Simulation summary

Formula; Space group; Case; Method; Vacuum work function [eV]
CuIn; P6/mmm; (10-11) surface, ending in In over CuIn; DFT-r2SCAN; 4.16
pyrochlore Ca2Ir2O7(110) surface; -; CaIrO3-terminated, with 2 O beneath; DFT-r2SCAN; 5.14